Relaxed structures from a DFT study of C on As's site at the Al core of the 30° Shockley partial in AlAs (F-43m)

They can include metastable forms and reference structures, such as a clean host or a free molecule. Learned potentials proposed many of the starting structures, and made any amorphous part.

The defect in the dipole's cell (Al288As287C, charge +3), relaxed in r2SCAN:
576
Lattice="21.4726 -19.6914 0.9582 20.3661 19.6914 -0.876 0 0 16.0645" pbc="T T T"
As 12.51 9.413 -0.37
Al 14.843 10.233 -0.265
Al 28.777 10.222 -0.315
As 14.863 12.711 -0.26
As 17.218 6.144 -0.199
As 24.191 6.136 -0.158
Al 19.541 6.954 -0.163
Al 26.496 6.963 -0.218
As 19.512 9.413 -0.19
As 26.467 9.41 -0.229
Al 21.833 10.225 -0.182
As 21.832 12.684 -0.159
Al 17.203 13.511 -0.178
Al 24.148 13.498 -0.184
As 21.953 2.858 -0.066
Al 17.289 3.688 -0.125
Al 24.253 3.684 -0.084
As 17.256 15.98 -0.109
As 24.165 15.956 -0.117
Al 19.599 16.809 -0.073
Al 15.243 0.416 0.049
As 12.997 -0.461 0.13
As 19.779 -0.412 0.068
As 26.76 -0.414 0.099
Al 22.087 0.405 0.065
Al 29.011 0.507 0.055
As 17.599 -3.686 0.205
As 24.597 -3.689 0.22
Al 19.908 -2.868 0.178
Al 13.018 -2.924 0.28
Al 26.915 -2.872 0.266
As 29.336 -6.963 0.399
As 31.689 -3.618 0.41
Al 10.746 -6.308 0.459
Al 31.661 -6.123 0.491
As 10.78 -3.898 0.466
As 8.408 -7.028 0.589
Al 6.102 -2.908 0.701
Al 34.05 -2.897 0.765
As 6.14 -0.435 0.838
Al 3.901 0.44 0.936
As 34.299 -0.424 1.033
As 41.225 -0.414 1.024
Al 38.928 0.431 1.061
As 4.226 2.882 1.19
Al 6.591 3.678 1.265
Al 34.581 3.781 1.418
As 6.647 6.139 1.371
As 32.25 3.05 1.534
As 34.586 6.217 1.477
Al 32.259 0.679 1.579
Al 8.995 6.919 1.558
Al 29.979 6.959 1.629
Al 11.341 10.241 1.617
As 11.44 2.815 1.667
As 13.706 6.136 1.715
As 29.958 9.41 1.664
As 9.591 -0.617 1.752
Al 13.765 3.675 1.792
Al 27.746 3.717 1.814
As 27.672 6.158 1.784
Al 16.036 6.955 1.793
Al 23.025 6.953 1.848
As 16.017 9.42 1.757
As 22.993 9.408 1.825
Al 18.347 10.229 1.814
Al 25.306 10.222 1.787
As 18.359 12.693 1.832
As 25.298 12.675 1.809
As 18.466 2.864 1.908
As 25.455 2.866 1.916
Al 20.78 3.681 1.928
As 20.71 6.137 1.855
Al 20.686 13.508 1.857
As 20.731 15.971 1.927
Al 23.056 16.802 1.917
As 18.71 -16.804 2.144
Al 21.05 -15.981 2.131
As 16.317 -0.413 2.111
As 23.278 -0.418 2.085
As 30.203 -0.406 2.13
Al 11.784 0.4 2.056
Al 18.621 0.412 2.074
Al 25.572 0.418 2.08
As 21.132 -13.524 2.227
Al 23.462 -12.709 2.245
As 21.09 -3.687 2.194
Al 16.444 -2.869 2.215
Al 23.404 -2.874 2.208
Al 16.533 -12.671 2.285
As 16.534 -10.224 2.32
As 23.488 -10.247 2.28
Al 18.85 -9.412 2.278
Al 25.817 -9.438 2.33
As 18.828 -6.957 2.267
As 25.815 -6.971 2.309
Al 14.185 -6.163 2.345
Al 21.144 -6.145 2.256
As 14.145 -3.706 2.307
As 28.115 -3.688 2.306
Al 28.142 -6.163 2.385
Al 9.563 -3.018 2.391
Al 30.442 -2.877 2.367
As 30.49 -10.289 2.476
Al 11.897 -9.447 2.454
As 11.883 -7.003 2.49
As 32.833 -6.961 2.527
Al 7.244 -6.215 2.607
Al 35.176 -6.18 2.707
As 7.253 -3.764 2.66
Al 7.489 0.408 2.728
As 35.229 -3.702 2.776
Al 37.586 -2.893 2.868
As 2.82 -0.424 2.949
Al 0.532 0.424 2.989
As 37.758 -0.424 3.054
Al 35.505 0.48 3.074
As 7.811 2.818 3.261
As 35.666 2.911 3.406
Al 33.45 7.008 3.513
Al 10.184 3.581 3.608
Al 31.096 3.794 3.622
As 10.177 6.067 3.595
As 12.509 9.407 3.648
As 31.132 6.215 3.653
Al 12.507 6.927 3.701
Al 28.792 10.222 3.688
As 14.95 2.857 3.841
As 17.212 6.139 3.819
Al 26.504 6.966 3.799
As 19.513 9.413 3.827
As 26.478 9.415 3.784
Al 14.843 10.222 3.757
Al 21.835 10.228 3.836
As 14.865 12.695 3.768
Al 17.202 13.503 3.842
Al 24.162 13.509 3.832
As 21.971 2.861 3.943
As 28.859 2.894 3.864
Al 17.281 3.678 3.897
Al 24.274 3.686 3.92
As 24.2 6.138 3.856
Al 19.538 6.952 3.855
As 21.842 12.69 3.858
As 17.253 15.97 3.915
As 24.21 15.973 3.899
Al 19.591 16.8 3.947
As 22.197 -16.809 4.134
As 19.814 -0.414 4.079
As 26.741 -0.429 4.117
Al 15.091 0.409 4.085
Al 22.11 0.409 4.078
Al 28.999 0.466 4.1
Al 17.624 -15.962 4.191
Al 24.539 -15.987 4.159
Al 19.991 -12.692 4.246
As 17.616 -3.691 4.219
As 24.586 -3.696 4.237
Al 19.922 -2.87 4.194
As 12.752 -0.429 4.192
As 17.669 -13.509 4.278
As 24.616 -13.528 4.256
Al 26.953 -12.721 4.327
As 20.003 -10.235 4.284
Al 15.381 -9.419 4.341
Al 22.325 -9.424 4.286
As 15.358 -6.97 4.337
As 22.31 -6.964 4.273
Al 24.633 -6.159 4.304
Al 17.668 -6.146 4.278
Al 12.96 -2.883 4.3
Al 26.904 -2.888 4.283
As 13.073 -10.25 4.429
As 26.987 -10.254 4.351
As 29.333 -6.969 4.416
As 31.685 -3.632 4.427
Al 29.322 -9.452 4.461
Al 10.692 -6.149 4.482
Al 31.661 -6.135 4.509
As 10.646 -3.66 4.495
As 8.403 -7.015 4.599
Al 6.172 -2.908 4.714
Al 34.047 -2.905 4.778
As 6.418 -0.439 4.808
Al 4.076 0.409 4.926
As 34.297 -0.421 5.043
As 41.196 -0.425 5.05
Al 38.919 0.431 5.089
As 4.247 2.866 5.198
Al 6.603 3.666 5.265
As 6.654 6.132 5.376
Al 34.593 3.798 5.452
As 34.594 6.226 5.514
Al 32.259 0.674 5.615
Al 8.998 6.918 5.568
Al 11.341 10.241 5.634
As 11.397 2.785 5.708
As 32.267 3.051 5.671
As 13.694 6.118 5.736
Al 29.961 6.996 5.686
As 29.951 9.435 5.691
Al 13.742 3.65 5.818
As 27.666 6.158 5.809
Al 16.028 6.945 5.812
As 16.013 9.412 5.779
As 22.996 9.403 5.84
Al 18.345 10.225 5.831
Al 25.309 10.215 5.802
As 25.296 12.667 5.828
As 18.479 2.866 5.921
As 25.424 2.858 5.949
Al 20.796 3.681 5.942
Al 27.7 3.716 5.879
As 20.716 6.136 5.87
Al 23.03 6.948 5.864
As 18.359 12.69 5.852
Al 20.686 13.508 5.871
As 20.734 15.972 5.941
Al 23.059 16.807 5.921
As 16.337 -0.418 6.065
As 23.27 -0.422 6.11
Al 18.635 0.413 6.059
Al 25.564 0.41 6.106
As 18.739 -16.807 6.187
Al 21.067 -15.977 6.16
As 21.134 -13.52 6.248
As 21.087 -3.688 6.217
Al 16.445 -2.873 6.215
Al 23.4 -2.878 6.228
As 30.204 -0.414 6.157
Al 16.546 -12.668 6.306
Al 23.461 -12.702 6.264
As 16.535 -10.221 6.344
As 23.488 -10.242 6.297
Al 18.852 -9.411 6.298
Al 25.817 -9.437 6.349
As 18.826 -6.956 6.29
As 25.813 -6.971 6.327
Al 14.19 -6.166 6.345
Al 21.143 -6.146 6.276
As 14.147 -3.711 6.284
As 28.112 -3.692 6.323
Al 11.66 0.386 6.274
Al 11.901 -9.45 6.438
As 11.887 -7.008 6.436
Al 28.141 -6.167 6.402
Al 30.44 -2.89 6.385
As 30.49 -10.291 6.491
As 32.832 -6.963 6.547
Al 7.244 -6.236 6.635
Al 9.537 -3.017 6.628
Al 35.174 -6.177 6.726
As 7.234 -3.787 6.713
As 35.223 -3.698 6.795
Al 37.583 -2.893 6.887
As 2.843 -0.416 6.903
Al 7.362 0.432 6.95
Al 0.546 0.424 6.972
As 37.752 -0.425 7.079
Al 35.5 0.481 7.104
As 9.538 -0.61 7.251
As 7.773 2.853 7.296
As 35.666 2.909 7.434
Al 33.444 7.032 7.55
Al 10.162 3.601 7.637
As 10.169 6.081 7.614
As 31.131 6.223 7.69
Al 12.505 6.932 7.718
As 12.509 9.413 7.665
Al 28.784 10.208 7.726
Al 31.102 3.801 7.758
As 17.219 6.144 7.834
Al 26.499 6.959 7.828
As 19.513 9.412 7.842
As 26.471 9.406 7.805
Al 14.843 10.232 7.776
As 14.863 12.709 7.791
Al 24.149 13.496 7.847
As 14.973 2.859 7.853
As 28.861 2.895 7.899
Al 17.292 3.688 7.907
As 24.196 6.132 7.878
Al 19.543 6.953 7.869
Al 21.834 10.224 7.85
As 21.833 12.683 7.873
Al 17.203 13.511 7.86
As 17.255 15.979 7.936
As 24.166 15.955 7.915
As 21.967 2.858 7.971
Al 24.273 3.681 7.962
Al 19.598 16.809 7.964
As 19.783 -0.411 8.101
As 26.744 -0.429 8.135
Al 15.244 0.416 8.081
Al 22.092 0.405 8.101
Al 29.001 0.465 8.133
As 22.205 -16.811 8.161
Al 17.624 -15.963 8.219
Al 24.548 -15.989 8.172
As 17.6 -3.683 8.238
Al 19.91 -2.866 8.212
As 12.997 -0.462 8.162
As 17.671 -13.511 8.301
As 24.62 -13.53 8.266
Al 19.991 -12.693 8.267
Al 26.959 -12.731 8.339
As 20.005 -10.237 8.301
Al 22.326 -9.424 8.305
As 22.312 -6.965 8.29
Al 24.634 -6.158 8.321
Al 17.658 -6.14 8.297
As 24.586 -3.696 8.254
Al 13.019 -2.925 8.312
Al 26.903 -2.888 8.301
As 26.989 -10.26 8.367
Al 15.372 -9.409 8.361
As 15.344 -6.957 8.357
As 29.332 -6.971 8.433
As 31.681 -3.63 8.446
As 13.055 -10.217 8.45
Al 29.322 -9.455 8.477
Al 10.748 -6.311 8.491
Al 31.659 -6.133 8.528
As 10.781 -3.9 8.498
As 8.411 -7.039 8.622
Al 6.103 -2.91 8.731
Al 34.041 -2.892 8.796
As 6.14 -0.437 8.87
Al 3.902 0.44 8.97
As 34.285 -0.413 9.064
As 41.225 -0.414 9.062
Al 38.929 0.433 9.11
As 4.227 2.882 9.224
Al 6.592 3.678 9.298
As 6.648 6.14 9.405
Al 34.582 3.781 9.49
As 34.588 6.217 9.534
Al 8.995 6.921 9.591
Al 32.257 0.69 9.657
As 11.44 2.816 9.698
As 13.707 6.136 9.747
Al 29.975 6.969 9.742
As 29.956 9.417 9.725
Al 11.341 10.246 9.652
As 9.592 -0.617 9.783
As 32.26 3.06 9.803
Al 13.765 3.675 9.823
As 27.67 6.158 9.835
Al 16.037 6.954 9.826
As 16.019 9.419 9.793
Al 18.349 10.229 9.846
Al 25.307 10.221 9.82
As 25.299 12.674 9.84
As 18.467 2.864 9.94
Al 27.75 3.717 9.94
As 20.712 6.136 9.887
Al 23.026 6.952 9.882
As 22.994 9.407 9.857
As 18.361 12.693 9.867
Al 20.687 13.509 9.889
Al 23.057 16.802 9.949
As 25.459 2.864 9.983
Al 20.782 3.68 9.96
As 20.732 15.971 9.962
As 16.318 -0.413 10.144
As 23.282 -0.418 10.122
Al 11.785 0.4 10.088
Al 18.622 0.412 10.107
Al 25.578 0.415 10.129
As 18.714 -16.805 10.227
Al 21.052 -15.981 10.185
As 21.091 -3.687 10.229
Al 16.444 -2.869 10.248
Al 23.405 -2.875 10.245
As 30.198 -0.404 10.182
As 21.133 -13.524 10.267
Al 16.534 -12.671 10.323
Al 23.462 -12.709 10.281
As 23.488 -10.247 10.315
Al 18.85 -9.412 10.312
As 18.828 -6.957 10.301
As 25.813 -6.971 10.343
Al 21.144 -6.145 10.291
As 14.145 -3.705 10.34
As 28.109 -3.689 10.34
As 16.534 -10.223 10.354
Al 25.816 -9.439 10.364
Al 14.185 -6.162 10.38
Al 28.139 -6.163 10.418
Al 9.564 -3.018 10.422
Al 30.432 -2.875 10.399
As 30.491 -10.287 10.511
Al 11.898 -9.446 10.494
As 11.884 -7.003 10.524
As 32.832 -6.955 10.565
Al 7.245 -6.216 10.637
Al 35.168 -6.154 10.749
As 7.254 -3.765 10.69
As 35.207 -3.666 10.827
Al 7.491 0.408 10.759
Al 37.571 -2.878 10.903
As 2.821 -0.424 10.983
Al 0.533 0.424 11.025
As 37.73 -0.41 11.09
Al 35.478 0.517 11.139
As 7.813 2.818 11.292
As 35.582 2.936 11.526
Al 10.186 3.582 11.64
As 10.179 6.068 11.628
Al 33.431 7.009 11.579
As 31.144 6.157 11.731
Al 12.509 6.929 11.733
As 12.51 9.41 11.68
Al 28.784 10.241 11.733
Al 26.5 6.969 11.846
As 26.474 9.419 11.819
Al 14.843 10.229 11.788
As 14.864 12.705 11.798
As 14.948 2.857 11.872
Al 17.279 3.677 11.927
As 17.212 6.137 11.85
As 24.197 6.139 11.892
Al 19.537 6.952 11.886
As 19.514 9.413 11.858
Al 21.835 10.229 11.867
As 21.843 12.691 11.888
Al 17.201 13.511 11.873
Al 24.163 13.51 11.862
As 17.248 15.978 11.944
As 24.212 15.974 11.93
As 21.961 2.86 11.98
As 28.95 2.92 11.953
Al 24.262 3.687 11.967
Al 19.587 16.804 11.978
As 19.813 -0.416 12.112
Al 15.09 0.409 12.117
Al 22.109 0.408 12.113
Al 31.277 3.72 12.075
As 22.206 -16.809 12.178
Al 24.545 -15.985 12.196
Al 19.921 -2.871 12.228
As 12.752 -0.428 12.224
As 26.762 -0.417 12.16
Al 29.021 0.492 12.176
Al 17.558 -15.964 12.257
As 17.659 -13.513 12.318
As 24.62 -13.526 12.29
Al 19.982 -12.695 12.283
As 20 -10.238 12.318
Al 22.323 -9.423 12.32
As 22.312 -6.962 12.306
Al 24.636 -6.153 12.338
Al 17.666 -6.148 12.312
As 17.616 -3.693 12.253
As 24.593 -3.69 12.272
Al 12.96 -2.882 12.332
Al 26.913 -2.874 12.323
Al 26.955 -12.718 12.361
As 26.989 -10.249 12.384
Al 15.378 -9.423 12.377
As 15.358 -6.973 12.371
As 29.335 -6.959 12.449
As 13.072 -10.25 12.466
Al 29.323 -9.444 12.495
Al 10.691 -6.144 12.515
Al 31.66 -6.119 12.545
As 10.646 -3.656 12.527
As 31.675 -3.613 12.458
As 8.4 -7.001 12.635
Al 6.173 -2.906 12.744
Al 34.004 -2.809 12.812
As 6.42 -0.439 12.839
Al 4.078 0.409 12.958
As 41.187 -0.421 13.081
As 34.166 -0.295 13.077
Al 38.906 0.437 13.119
As 4.255 2.866 13.231
Al 6.608 3.668 13.297
As 6.657 6.134 13.408
Al 34.172 3.697 13.53
As 34.548 6.143 13.55
Al 9 6.922 13.6
Al 32.252 1.127 13.65
As 11.397 2.786 13.74
C 32.267 3.058 13.683
Al 29.973 7.011 13.719
As 29.947 9.449 13.725
Al 11.343 10.248 13.665
Al 13.742 3.65 13.85
As 13.695 6.118 13.767
As 27.673 6.158 13.842
Al 16.029 6.945 13.842
As 16.015 9.412 13.807
Al 25.304 10.22 13.835
Al 27.707 3.706 13.922
As 20.711 6.136 13.902
Al 23.024 6.952 13.896
As 22.992 9.406 13.873
Al 18.346 10.226 13.861
As 18.36 12.692 13.88
As 25.293 12.671 13.861
Al 20.687 13.509 13.902
As 18.47 2.864 13.953
As 25.423 2.862 13.984
Al 20.784 3.682 13.973
As 20.735 15.973 13.97
Al 23.06 16.808 13.951
As 16.335 -0.419 14.097
As 23.271 -0.422 14.143
Al 18.632 0.412 14.091
Al 25.565 0.414 14.14
As 18.729 -16.804 14.219
Al 21.059 -15.974 14.192
As 21.087 -3.693 14.25
Al 16.444 -2.873 14.247
As 30.327 -0.291 14.195
As 21.135 -13.518 14.28
Al 16.495 -12.714 14.339
Al 23.462 -12.696 14.296
As 23.493 -10.235 14.33
Al 18.834 -9.428 14.331
As 18.82 -6.969 14.323
Al 21.138 -6.152 14.309
As 14.146 -3.711 14.317
Al 23.4 -2.878 14.261
Al 11.66 0.387 14.306
As 16.516 -10.254 14.376
Al 25.823 -9.424 14.382
As 25.829 -6.952 14.359
Al 14.189 -6.165 14.378
Al 28.158 -6.131 14.434
As 28.15 -3.644 14.357
Al 30.481 -2.796 14.415
As 30.493 -10.287 14.522
Al 11.897 -9.443 14.471
As 11.886 -7.003 14.468
As 32.834 -6.954 14.576
Al 7.239 -6.226 14.668
Al 35.17 -6.15 14.745
As 7.232 -3.779 14.746
Al 9.537 -3.014 14.661
As 35.21 -3.662 14.803
Al 37.574 -2.878 14.913
As 2.843 -0.416 14.932
Al 0.546 0.424 14.999
Al 7.363 0.433 14.982
As 37.727 -0.412 15.103
Al 35.467 0.497 15.114
As 9.538 -0.608 15.284
As 7.775 2.853 15.329
Al 31.299 3.697 15.343
As 35.582 2.928 15.4
Al 33.424 7.033 15.549
As 10.171 6.081 15.645
Al 10.164 3.601 15.67
As 31.15 6.143 15.668
Al 12.506 6.932 15.749
As 14.97 2.858 15.886
As 28.974 2.933 15.88
As 22.211 -16.811 16.183
Al 17.56 -15.963 16.216
Al 24.552 -15.988 16.2
As 17.659 -13.515 16.327
As 24.622 -13.528 16.296
Al 19.982 -12.696 16.294
As 20.002 -10.239 16.332
Al 22.324 -9.424 16.335
As 22.315 -6.963 16.321
Al 17.656 -6.143 16.327
Al 26.961 -12.728 16.37
As 26.991 -10.256 16.397
Al 15.368 -9.414 16.388
As 15.344 -6.961 16.388
Al 24.638 -6.152 16.352
As 13.052 -10.216 16.48
Al 29.324 -9.449 16.507
